Calculated properties

DD-PBE0 on HSE06 geometries run on monoclinic ZrO2 (space group P21/c), F on O's site next to N on O's site, charge +1, spin 1/2, on the O site with 3 Zr at a mean 2.09 Å and the O site with 3 Zr at a mean 2.09 Å, about C1 symmetry, nucleus: Zr with 5 O at 2.05 to 2.22 Å, 1 N at 2.13 Å and 1 F at 2.35 Å, 2.13 Å from the atom with the most spin (remark: this charge is never the stable one; the isotropic part is numerically unsure by about 3 MHz; the isotropic part lacks core polarization) finished: ⁹¹Zr Fermi contact term A_iso = 14.2 MHz
r²SCAN on HSE06 geometries run on Hf1 O4 Zr1 (space group Pc), N(O)–Sr(Hf) complex, polar orthorhombic phase, Hf and Zr in alternate (001) planes, charge +2, spin 1/2, on the O site with 2 Hf and 1 Zr at a mean 2.11 Å, about C1 symmetry, nucleus: Zr with 6 O at 1.99 to 2.48 Å and 1 N at 2.23 Å, 2.23 Å from the atom with the most spin (remark: the isotropic part is numerically unsure by about 3 MHz; the isotropic part lacks core polarization; in a test radical the isotropic part was over 25% off the all-electron value) finished: ⁹¹Zr Fermi contact term A_iso = -16.8 MHz